We ran r2SCAN on Sc$_{2}$Ti$_{2}$Ge$_{2}$N (I4/mmm) and found that its formation energy is -1.18 eV per atom.